First-principles data

Within DFT-r2SCAN, 4H-SiC (space group P6₃mc) in which Bi replaces 2.08% of the C atoms (1.0×10²¹ cm⁻³) (periodic array of neutral dopants, site beside 4 Si (hexagonal), at the undoped r2SCAN lattice, a competing form, moved to the site beside 4 Si (quasi-cubic), site symmetry 3m) (remark: not checked against measurements) is found to have an energy referenced to the most stable defect geometry with local symmetry 3m of 0.08 eV, an average Bi nearest-neighbor distance of 2.359 Å, a d_min(Bi–NN) of 2.356 Å, a d_max(Bi–NN) of 2.360 Å and an off-site displacement of the bismuth atom of 0.04 Å. the Li-Pt compound LiPt7 [Fm-3m] was studied in RPBE (remark: not checked against measurements), where its areal ballistic conductance for transport normal to the (001) plane equals 1.37 ×10¹⁵ S/m², its areal ballistic conductance for transport normal to the (110) plane equals 1.37 ×10¹⁵ S/m², its areal ballistic conductance for transport normal to the (111) plane equals 1.29 ×10¹⁵ S/m² and its ⟨G/A⟩ in the ballistic limit, averaged over all plane normals equals 1.37 ×10¹⁵ S/m². the As + Ag system (two neutral atoms in free space) (lowest state found, E(AB) − E(A) − E(B)) was studied in scalar-relativistic Hartree-Fock (remark: not checked against measurements), where its pair potential V(r) at r = 0.8 Å equals 453.2 eV, its pair potential V(r) at r = 0.9 Å equals 287.0 eV, its pair potential V(r) at r = 1 Å equals 178.8 eV, its pair potential V(r) at r = 1.1 Å equals 111.0 eV, its pair potential V(r) at r = 1.2 Å equals 69.95 eV and its pair potential V(r) at r = 1.3 Å equals 44.83 eV. Within PBE0-D3(BJ)//ωB97X-D3(BJ), the gas-phase reaction HfCpCl3 + Si(NH2)4 → Hf(NHSi(NH2)3)CpCl2 + HCl (second reactant: a molecular model of an amino group; surface modeled: silicon nitride) (remark: not checked against measurements; the saddle lies below the separated products; another of the model's groups binds in the highest saddle, which may lie too low) is found to have an enthalpy of the singlet transition state relative to the separated reactants at 298 K of -11.2 kJ/mol. Within DFT-r2SCAN, Ir on Al's site in alpha-Al2O3 [R-3c] (net spin 2 μB at charge -2 and 1 μB at charge -3) (remark: one charge is never the lowest (negative U); the spin is unsure; such values missed their lab check) is found to have a Franck–Condon relaxation energy in charge state -2 after a vertical transition from charge state -3 of 2.44 eV. A Mg–N defect pair (Mg_Hf–N_O) in monoclinic hafnium(IV) oxide (charge +2, spin 1/2, on the O site with 3 Hf at a mean 2.08 Å, about C1 symmetry, nucleus: Mg with 4 O at 1.93 to 2.02 Å and 1 N at 2.03 Å, part of the defect, 2.03 Å from the atom with the most spin) was studied in r2SCAN on HSE06 geometries (remark: the isotropic part lacks core polarization), where its isotropic hyperfine constant a(²⁵Mg) equals -11.4 MHz and its anisotropic ²⁵Mg hyperfine coupling constant b (A∥ = a + 2b) equals -1.59 MHz. Al on the Hf site (Al_Hf) in Hf-Al compound HfAl [Cmcm] was studied in RPBE + dilute-defect thermodynamics (remark: not checked against measurements), where its effective formation energy at 300 °C in the stoichiometric crystal equals 1.19 eV, its apparent defect formation energy at 300 °C, 0.2 at.% excess Al equals 0.00 eV and its apparent defect formation energy at 300 °C, 0.2 at.% excess Hf equals 2.38 eV. Within PBE0-D3(BJ)//ωB97X-D3(BJ), the gas-phase dissociative ionization e⁻ + CH2SH → HSCH⁺ + H + 2 e⁻ (parent molecule: sulfanylmethyl radical) (remark: not checked against measurements) is found to have a thermochemical threshold at 0 K of 12.40 eV.